With rVV10, we obtain for Zr₂GeAsTe₂ (No. 115) a C33 of 60.65 GPa, a C44 of 57.98 GPa, a polycrystalline Poisson's ratio ν (Hill average) of 0.278, a polycrystalline longitudinal sound velocity of 4.088 km s⁻¹, a polycrystalline transverse sound velocity of 2.268 km s⁻¹ and a Debye temperature from elastic constants of 264.3 K.